First-principles data

Q: What does HSE06 hybrid DFT give for K2FrH3 [P-3m1]?
A: The computed energy gap is 3.4 eV.

Task: estimate the r2SCAN meta-GGA result for a (100)-oriented surface of UPS [P4/nmm] (film thickness 5.6 Å) (remark: doubtful: it includes the strain energy of another functional's geometry).
Answer: surface energy γ 1.2 J m⁻²

Task: estimate the r²SCAN+rVV10+SOC result for tellurium incorporated on the selenium sublattice (TeSe) in SnPbSSe [P21/m] (1 out of 8) (remark: doubtful: the cells may differ in a second way, such as a distortion that only some of them made, so their differences needn't come from the stated change).
Answer: computed widest DOS gap near the Fermi level EF 0.554 eV and computed ε(lowest unoccupied) − ε(highest occupied) 0.554 eV

Q: What does BEEF-vdW give for a neutral Zn-on-Mg antisite (site 1 of 2) in Mg2Zn4SSe5 [P3m1] (48-atom cell, from the pure elements)?
A: The ΔEf is 1.1 eV.

Task: estimate the HSE12s result for a (001)-oriented surface of FeLa3C3 [Cmcm] (film thickness 13.6 Å) (remark: doubtful).
Answer: work function Φ 3.0 eV

Task: estimate the rSCAN result for RbKTlFeO4 [I-4] (remark: not the ground state).
Answer: largest atomic spin magnetic moment 3.893 μ_B

Q: What does TASK give for a (100)-oriented surface of CuYSb2 [P4/nmm] (film thickness 6.4 Å) (remark: doubtful)?
A: The work function Φ is 4.0 eV.

Task: estimate the GGA-PBEsol result for Ir8La2Ca2As5P3 [Imm2] (remark: doubtful: the cell and its end members may not have kept one structure).
Answer: excess enthalpy over a mechanical mixture of P4/mmm CaLaIr4P4 and P4/mmm CaLaIr4As4 -8.124 meV atom⁻¹

Q: What does HSE06 hybrid DFT give for Zn3Be3SiGe5As12 [C2]?
A: The computed energy gap is 1.4 eV.

Task: estimate the r2SCAN meta-GGA result for the (100) surface of LiFeCl4 [I-4] (5.6 Å film).
Answer: average nearest-neighbour interatomic distance 2.211 angstrom, slab thickness between the outermost nuclei 6.710 angstrom and minimum interatomic distance 2.131 angstrom

Task: estimate the HSE06 hybrid DFT result for chromium incorporated on the tantalum sublattice (CrTa) in 1T-tantalum disulfide [P-3m1] (dopant: Cr, 11.1%).
Answer: average DOS within approximately ±0.4 eV of the Fermi level 0.333 states/eV per atom, degree of spin polarisation around EF -2.61 %, net spin magnetisation per cell 2.478 μ_B and largest atomic spin magnetic moment 2.801 μ_B

Q: What does DD-PBE0 give for chlorine incorporated on the oxygen sublattice (ClO) (site 1 of 2) in ScGe2TaO8 [I-4m2] (1 out of 32)?
A: The computed widest DOS gap near the Fermi level EF is 2.525 eV, the computed ε(lowest unoccupied) − ε(highest occupied) is 2.323 eV, the net spin magnetisation per cell is 1 μ_B and the largest atomic spin magnetic moment is 0.131 μ_B.

Task: estimate the HSE12 result for the (11-20) surface of FeCo4Ni [P3m1] (3.7 Å film) (remark: doubtful: the cells may differ in a second way, such as a distortion that only some of them made, so their differences needn't come from the stated change).
Answer: average DOS within approximately ±0.2 eV of the Fermi level 0.141 states/eV per atom and degree of spin polarisation around EF 41.56 %

Q: What does r²SCAN+D3(BJ) give for a (010)-oriented surface of AgBaF6 [C2/m] (film thickness 11.5 Å)?
A: The average DOS within approximately ±0.2 eV of the Fermi level is 0.389 states/eV per atom.

Q: What does GGA-PBEsol give for a (10-10)-oriented surface of palladium trifluoride (PdF3) [P321] (film thickness 10.9 Å)?
A: The average DOS within approximately ±0.2 eV of the Fermi level is 0.687 states/eV per atom.

Task: estimate the HSE06 hybrid DFT result for the (100) surface of Mg2HgZn2Te5 [Imm2] (8.9 Å film).
Answer: computed energy gap 2.5 eV

Q: What does r2SCAN meta-GGA give for a (001)-oriented surface of HfSeTe [F-43m] (film thickness 10.9 Å)?
A: The IP is 5.3 eV.

Task: estimate the DD-r²SCANH result for Y3NO3 [R-3m].
Answer: computed widest DOS gap near the Fermi level EF 3.978 eV and computed ε(lowest unoccupied) − ε(highest occupied) 3.978 eV

Task: estimate the GGA-PBEsol result for a slab model of the (0001) surface of MnCr2 (≈12-Å-thick layer, film plane {111} in the underlying cubic frame, outermost Cr exchanged for W).
Answer: net magnetization 0.2 μB per atom

Task: estimate the vdW-DF2 result for CdBe2HgTe4 [I-42m].
Answer: formation enthalpy -0.2 eV atom⁻¹

Task: estimate the AM05 result for a neutral missing boron atom (VB) in hP16-tungsten triboride (supercell size: 48 atoms, chemical potential limit: B-rich) (remark: doubtful: it includes the strain energy of another functional's geometry).
Answer: ΔEf 2.5 eV

Task: estimate the TASK result for Sb4SeTe5 [Imm2] (remark: doubtful: the cells may differ in a second way, such as a distortion that only some of them made, so their differences needn't come from the stated change).
Answer: average DOS within approximately ±0.4 eV of the Fermi level 0.524 states/eV per atom

Task: estimate the r2SCAN meta-GGA result for neutral antisite cobalt on the silicon sublattice (CoSi) (site 3 of 5) in Ni4CoSi10 [C2/m] (supercell size: 45 atoms, reference: pure elements).
Answer: ΔEf 0.6 eV

Q: What does r2SCAN meta-GGA give for Nb17HfC15 [Cm]?
A: The lattice parameter a is 10.50 angstrom, the cell parameter along the b axis is 9.513 angstrom and the cell length c is 8.972 angstrom.